Calculations on a neutral native Sb interstitial in NiAs-type PtSb (space group P63/mmc, no. 194) (simulation box of 32 atoms) with DFT-PBE yield a D(E) averaged from about 0.4 eV below to about 0.4 eV above EF of 0.503 states/eV per atom. With DFT (r2SCAN), we obtain for a Ta-on-Nb substitution in NNb (space group Amm2, no. 38) (doped with 25% tantalum and biaxially strained by -1.2% in the (10-10) plane) a D(E) averaged from about 0.4 eV below to about 0.4 eV above EF of 0.089 states/eV per atom. With DFT-PBE, we obtain for a Re-on-Mo substitution in MoS4Ta (space group P-6m2, no. 187) (biaxial ε∥ = -1.2% on (0001), doping level 1/4) a D(E) averaged from about 0.4 eV below to about 0.4 eV above EF of 0.412 states/eV per atom. With SCAN, we obtain for a Pb-on-In substitution in InLaPt (space group P-62m, no. 189) (dopant: Pb, 11.1%) a D(E) averaged from about 0.4 eV below to about 0.4 eV above EF of 0.584 states/eV per atom. With DFT-PBE, we obtain for B substituting for C (site 1 of 2) in Zr4C3N (space group R-3m) (16.7% B) a D(E) averaged from about 0.4 eV below to about 0.4 eV above EF of 0.208 states/eV per atom. With r2SCAN+SOC, we obtain for AgCuPtZn (space group Pmm2, no. 25) a D(E) averaged from about 0.4 eV below to about 0.4 eV above EF of 0.307 states/eV per atom. With DFT-PBEsol, we obtain for a Pd-on-Au substitution (next to 10 Au and 2 Sn) in zeta′-Au5Sn (dopant: Pd, 20%) a D(E) averaged from about 0.4 eV below to about 0.4 eV above EF of 0.341 states/eV per atom. With DFT-PBEsol, we obtain for a B-on-N substitution in NTa (space group P-62m, no. 189) (on 1 of 18 sublattice sites) a D(E) averaged from about 0.4 eV below to about 0.4 eV above EF of 0.116 states/eV per atom. With DFT (LDA), we obtain for a neutral Te monovacancy (next to 2 Co and 1 Pd) in CoPdTe4 (space group P2/m, no. 10) (-1.6% biaxial strain in the (001) plane ({10-10} of the parent hexagonal lattice), 24-atom supercell) a D(E) averaged from about 0.4 eV below to about 0.4 eV above EF of 0.511 states/eV per atom. Calculations on shandite-type Ni3S2Tl2 with DFT-PBEsol yield a D(E) averaged from about 0.4 eV below to about 0.4 eV above EF of 0.584 states/eV per atom. With vdW-DF-cx, we obtain for Si substituting for Ga in fluorite-type PtGa2 (space group Fm-3m) (1 in 16) (remark: doubtful) a D(E) averaged from about 0.4 eV below to about 0.4 eV above EF of 0.431 states/eV per atom. Calculations on a neutral W-on-Ta antisite in TaNbW5Mo (space group R3m) (32-atom cell) with optB88-vdW yield a D(E) averaged from about 0.4 eV below to about 0.4 eV above EF of 0.445 states/eV per atom.